DFT results

At the HISS level, a Cd atom occupying a Ga lattice site (Cd<sub>Ga</sub>) in monoclinic gallium(III) oxide (on the Ga site with 6 O neighbours at a mean 2.00 Å, net spin 2 μB at charge +1 and 1 μB at charge 0) (remark: such barriers missed their lab check, and real ones can be far lower) shows a non-radiative electron-capture barrier by Marcus theory, starting from charge state +1 of 1.91 eV.